First-principles data

Calculations on a two-dimensional (2D) nanosheet of CoSe (two layers, turned 180°, Se over Se) with DFT (LDA) yield a density of states within about 0.2 eV of the Fermi level of 0.979 states/eV per atom and a binding energy of the two layers of 0.235 J/m².
Calculations on a sheet of Ni2AsSe2 (two layers, turned 180°, Se over Se) with vdW-DF yield a density of states within about 0.2 eV of the Fermi level of 0.538 states/eV per atom.
With rVV10, we obtain for a two-dimensional (2D) nanosheet of Ti2PSe2 a density of states within about 0.2 eV of the Fermi level of 0.425 states/eV per atom.